First-principles data

| formula | space group | functional | remark | result |
|---|---|---|---|---|
| TiMo2Pt | Ama2, No. 40 | LAK | - | computed VBM–CBM gap 0.00 eV |
| Sr2LuSbO6 | C2/m, No. 12 | HSE06+BSE | doubtful | E_B of the lowest-lying direct exciton 0.678 eV; index of refraction at 589 nm (excitons included) 1.973 |
| CaMgS2 | Cmcm, No. 63 | DFT-HSE06 | - | atomic volume 22.3 Å3/atom |
| AgAuI2 | P63/mmc, No. 194 | PET-OMAD-S (machine-learned potential) | - | compression modulus 26 GPa |
| TaVN2 | Pmn21 | DFT-PBEsol | - | lowest optical phonon frequency at Γ (imaginary shown as negative) 92.74 cm⁻¹ |
| KBaP | F-43m, No. 216 | PBEsol on HSE06 bands with spin–orbit coupling | - | directionally averaged electron mobility at 300 K 147.6 cm2/V·s |
| ordered Ga0.5Al0.5N | Pmn21, No. 31 | DD-RSH-CAM | - | computed lowest direct bandgap 4.855 eV |
| LaPdAu2 | R3m | optB88-vdW | - | formation energy per atom -0.72 eV per atom |